| formula | space group | theory | energy above the ground-state hull [meV atom⁻¹] | cohesive energy [eV per atom] | D_calc [g/cm³] | DFT+SOC formation energy [eV per atom] |
|---|---|---|---|---|---|---|
| K₂TaCl₄F₂ | C2/m | r2SCAN+rVV10 | 16 | 4.35 | 3.48 | -2.435 |